{"formula": "intermetallic CeSn", "sg": "P6_3/mmc, No. 194", "xc": "r2SCAN meta-GGA", "density of states within about 0.2 eV of the Fermi level [states/eV per atom]": 4.423, "mean Fermi velocity [10⁵ m/s]": 0.348}
{"formula": "BiGa2AlN4", "sg": "Aem2", "xc": "r²SCAN-L", "mean electron effective mass [m_e]": 0.52}
{"formula": "InAl5SbAs5", "sg": "P3m1", "case": "at 1 GPa", "xc": "r2SCAN meta-GGA", "computed smallest direct gap [eV]": 1.032}
{"formula": "intermetallic TiMnPt2", "sg": "P4/mmm, No. 123", "case": "on the lattice of ZrMnPt2", "xc": "LDA (VWN)", "computed band gap [eV]": 0.00}
{"formula": "Na3VTe4 (sodium vanadium telluride)", "sg": "R3m, No. 160", "case": "at 3 GPa", "xc": "sX-LDA", "computed band gap [eV]": 0.62}
{"formula": "C2H12Ga2N2", "sg": "P21/c", "xc": "HSE12s", "computed band gap [eV]": 6.12}
{"formula": "CoC4N2H4Br2", "sg": "Cmmm, No. 65", "xc": "HSE06 hybrid DFT", "net magnetic moment [μB/atom]": 0.23}
{"formula": "intermetallic TaNb5W4Mo2", "sg": "I4mm, No. 107", "xc": "r2SCAN meta-GGA", "volume [Å³/atom]": 16.8}
{"formula": "intermetallic Ni2PtAl3", "sg": "P3m1, No. 156", "case": "+0.5% biaxial strain in the (10-10) plane", "xc": "EAM (force field)", "energy relative to the unstrained cell [meV/atom]": 0.365, "mean in-plane stress, positive in tension [GPa]": 0.817}
{"formula": "spinel nickel germanate", "case": "at 2.5 GPa", "xc": "r2SCAN meta-GGA", "onset of strong absorption (10 per μm) [eV]": 2.823, "reflectance at 589 nm [%]": 15.58, "refractive index at 589 nm": 2.304, "extinction coefficient at 589 nm": 0.001, "refractive index at 193 nm": 2.024, "extinction coefficient at 193 nm": 0.782}
{"formula": "intermetallic Y3ZrRh4", "sg": "P4/mmm, No. 123", "case": "+2% biaxial strain in the (001) plane", "xc": "DFT (PBEsol)", "remark": "doubtful", "energy relative to the unstrained cell [meV/atom]": 9.302}
{"formula": "intermetallic Ba2Pd4Sn3Bi", "sg": "P-4m2, No. 115", "xc": "HISS", "density of states within about 0.2 eV of the Fermi level [states/eV per atom]": 0.485}
{"formula": "SrPdCl6 (strontium palladium chloride)", "sg": "R-3m, No. 166", "xc": "r2SCAN meta-GGA", "formation energy [eV/atom]": -1.35}
{"formula": "Rb2AsSiH", "sg": "P2_1/m, No. 11", "xc": "r2SCAN meta-GGA", "computed smallest direct gap [eV]": 0.792}
{"formula": "Pd5Ni4", "sg": "Immm", "case": "+1% uniaxial strain along [100]", "xc": "MEAM (force field)", "energy relative to the unstrained cell [meV/atom]": 0.693, "uniaxial stress, positive in tension [GPa]": 1.632}
{"formula": "InGa3N3Sb", "sg": "Cm, No. 8", "xc": "HSE06 hybrid DFT", "density of states within about 0.2 eV of the Fermi level [states/eV per atom]": 0.353}